According to PET-OMat-S (machine-learned potential), an isolated sheet of BiSnSbTe4 (R3m, No. 160) (1 monolayer) (remark: doubtful: it includes the strain energy of another functional's geometry) has a heat of formation of -0.21 eV/atom. At the HSE06@PBE level, an isolated sheet of beta-MgCl2 (2 layers thick) shows an electron affinity (EA) of 1.87 eV. At the PBE level, TiSi (Fm-3m) shows a DOS within ~0.2 eV of EF of 0.291 states/eV per atom and an average Fermi velocity of 3.504 10⁵ m/s. According to PBEsol, NiAs2 (C2/c, No. 15) has a ΘD (elastic) of 351.4 K.